Calculated properties

vdW-DF3-opt2 run on Y2Te3 (space group Fddd) (remark: doubtful: it includes the strain energy of another functional's geometry) finished: formation enthalpy = -1.45 eV/atom
r²SCAN run on YRhNiB2C (space group I-4m2) finished: formation enthalpy = -0.69 eV/atom
r2SCAN+rVV10 run on mullite-type Bi2Fe4O9 (remark: not the ground state; doubtful: it includes the strain energy of another functional's geometry) finished: formation enthalpy = -1.51 eV/atom
GGA-PBEsol run on Sc6GeTe5 (space group C2/m, #12) finished: formation enthalpy = -1.18 eV/atom
rev-vdW-DF2 run on kermesite (Sb2OS2) (space group P-1, #2), 2D sheet, 1-layer slab finished: formation enthalpy = -0.64 eV/atom
GGA-PBEsol run on Cd3HgSeTe3 (space group Cm, #8) finished: formation enthalpy = -0.34 eV/atom
r2SCAN+rVV10 run on CaCoNi2Ga4 (space group R-3m, #166) finished: formation enthalpy = -0.38 eV/atom
WC run on Ru2RhPt (space group P4mm, #99) (remark: doubtful: it includes the strain energy of another functional's geometry) finished: formation enthalpy = 0.00 eV/atom
WC run on Ti3NbMn4 (space group Pmmm) (remark: doubtful: it includes the strain energy of another functional's geometry) finished: formation enthalpy = -0.27 eV/atom
GGA-PBEsol run on IrCoCuAl (space group F-43m, #216) finished: formation enthalpy = -0.24 eV/atom
r²SCAN run on Pd3PtSi4 (space group Pm, #6) finished: formation enthalpy = -0.56 eV/atom
PET-OMat-S (machine-learned potential) run on FeCoPBr (space group Pmm2, #25), 2D sheet, 1-layer slab (remark: doubtful: it includes the strain energy of another functional's geometry) finished: formation enthalpy = -0.09 eV/atom
GGA-PBEsol run on TlKS (space group Pnma, #62) finished: formation enthalpy = -0.71 eV/atom
GAM run on NiAuSn4 (space group P21/c, #14) (remark: doubtful: it includes the strain energy of another functional's geometry) finished: formation enthalpy = 0.12 eV/atom
r²SCAN run on NiPtAl (space group Pnma, #62) finished: formation enthalpy = -0.77 eV/atom
MACE-MPA-0 (machine-learned potential) run on Sc3RuCoAl2Ga2 (space group Pm, #6) finished: formation enthalpy = -0.62 eV/atom